Calculated properties

Calculations on orthorhombic WVN₂ (Pmm2) with SCAN yield a formation energy from the elements of -0.81 eV atom⁻¹. Calculations on tetragonal CdZnS₂ (P4̄m2) with Stillinger-Weber (force field) yield a B0 of 74 GPa. With GW (G0W0@PBE), we obtain for cubic tungsten(VI) oxide (Pm3̄m) (+1.6% biaxial strain in the (110) plane) a calculated band gap Eg of 1.04 eV. Measurements on unstrained WO3 (P21/c) find a band gap of 2.7 eV. Calculations on simple cubic antimony (at 1 GPa) with DFT (PBE) (remark: doubtful) yield an electronic density of states near the Fermi level (within about 0.2 eV) of 0.492 states/eV per atom. Calculations on tetragonal zirconium dioxide (P4₂/nmc) (-4.5% biaxial strain in the (100) plane) with GW (G0W0@PBE) yield a calculated Eg (direct) of 5.288 eV. Experimentally, ZrO2 (tetragonal, P42/nmc) has a smallest direct gap of 5.87 eV (film, nanostructure, 5 nm layers in Al2O3 nanolaminate, Al2O3 absorption subtracted, optical transmission and reflection). With rev-vdW-DF2, we obtain for orthorhombic germanium monosulfide (Cmcm) (on the lattice of GeSe) a mean nearest-neighbour distance of 2.363 angstrom and a mean distance d_avg of the 5 nearest atoms from the S site of 2.755 angstrom. With optB88-vdW, we obtain for tetragonal copper scandium oxide (P4/mmm) an electronic density of states near the Fermi level (within about 0.2 eV) of 0.298 states/eV per atom and an average band velocity magnitude at EF of 5.187 10⁵ m/s. Calculations on cubic titanium monosilicide (Fm3̄m) with MACE-MPA-0 (machine-learned potential) yield a GH of 39.09 GPa, a Hill Young's modulus EH of 105.2 GPa, an elastic stiffness c11 of 281.7 GPa, an elastic stiffness c12 of 29.50 GPa, an elastic stiffness c44 of 12.84 GPa and a νH of 0.346. Experimentally, TiSi (Pnma) has a Young's modulus of 214.84 GPa. With HSE06@PBE, we obtain for orthorhombic Al₆PAs₃Sb₂ (Pmm2) (-1.2% uniaxial strain along [010]) a calculated Eg (direct) of 1.377 eV. With r2SCAN meta-GGA, we obtain for In2AlN2P (Pm) an electronic density of states near the Fermi level (within about 0.4 eV) of 0.049 states/eV per atom. With DFT (PBE), we obtain for orthorhombic Hf₂CoNi₃Si₄ (C222) (-1.5% biaxial strain in the (100) plane) a total magnetic moment per atom of 0.08 μB per atom. Calculations on trigonal Hf₂S₃Se (P3m1) with DFT (PBEsol) (remark: doubtful: it includes the strain energy of another functional's geometry) yield a formation energy from the elements of -1.33 eV atom⁻¹. With r2SCAN meta-GGA, we obtain for orthorhombic Ba₃In₂O₃Te₃ (Imm2) an average volume per atom of 29.4 Å³/atom. With rev-vdW-DF2, we obtain for Pb3SeO6 (P21/m) (on the lattice of Pb3SO6) a calculated Eg (direct) of 2.154 eV. With DFT (PBEsol), we obtain for orthorhombic PbWO₅ (Amm2) (remark: doubtful) a mh* (harmonic average over directions) of 1.687 m_e. Calculations on a sheet of LaNbSe6 with DFT (PBEsol) yield a mean nearest-neighbour distance of 2.611 angstrom, a thickness t measured between outermost atomic centres of 7.193 angstrom, a lattice parameter a of 3.661 angstrom, a b-axis length of 5.259 angstrom and a mean distance d_avg of the 8 nearest atoms from the La site of 3.017 angstrom. Calculations on rhombohedral Ga₇N₂P₅ (R3m) (+1.5% biaxial strain in the (0001) plane, other dimensions held) with GFN1-xTB (tight binding) yield a strain energy per atom of 4.794 meV atom⁻¹ and an average in-plane normal stress (+ tensile, − compressive) of 2.470 GPa. Calculations on NbVP2 (Imm2) with DFT (PBEsol) yield a formation energy from the elements of -0.98 eV atom⁻¹. With revPBE, we obtain for cubic Ti₃Zn (Pm3̄m) an average volume per atom of 16.6 Å³/atom. Calculations on monoclinic In₄P₃As (Cm) with rSCAN yield an average volume per atom of 26.3 Å³/atom. Calculations on iridarsenite (iridium diarsenide) with DFT-LDA yield a mh* (harmonic average over directions) of 0.503 m_e. Calculations on orthorhombic NbZr₂O₆ (Immm) with DFT (PBE) yield a D_calc of 6.274 g/cm^3, a mean nearest-neighbour distance of 2.185 angstrom, a lattice parameter a of 3.596 angstrom, a b-axis length of 5.062 angstrom, a cell length c of 10.80 angstrom and a mean distance d_avg of the 8 nearest atoms from the Nb site of 2.179 angstrom. With r2SCAN meta-GGA, we obtain for Mn2SSe (R-3m) (spins alternating (0001) planes) a total magnetic moment per atom of 0.00 μB per atom. Calculations on orthorhombic VNbO₄ (Cmmm) (+2% biaxial strain in the (100) plane) with MACE-MPA-0 (machine-learned potential) yield a strain energy per atom of 10.69 meV atom⁻¹ and an average in-plane normal stress (+ tensile, − compressive) of 7.112 GPa.